Calculated properties

When MgFe$_2$PdO$_6$ in Pna2$_1$ is calculated with r2SCAN+U, the G is 54 GPa and the E is 143 GPa.
We ran r²SCAN on PmPt$_2$B$_2$C in P4/mmm and found that its G is 94 GPa and its E is 246 GPa.